DFT results

Compound & Case & Functional & Rise of the departing fragment at a time of 12.81 fs [Å] & Rise of the departing fragment at a time of 25.45 fs [Å] & Rise of the departing fragment at a time of 39.56 fs [Å] & Rise of the departing fragment at a time of 55.5 fs [Å] & Rise of the departing fragment at a time of 73.73 fs [Å] & Rise of the departing fragment at a time of 91.53 fs [Å] \\
\hline
bare monoclinic HfO$_2$(-111) slab & recoil ejection of Hf from the surface, kick 50° from the outward normal at a random open azimuth to the Hf atom, which has 6 Hf-O bonds to the surface and lies 0.91 Å below the highest atom, 1.31 nm² cell at 0 K, one trajectory after a recoil of 37.87 eV, the departing fragment being the kicked atoms with any ligands that hung on them, less any that have broken away & r2SCAN molecular dynamics & 0.52 & 1.00 & 1.50 & 2.01 & 2.53 & 3.02 \\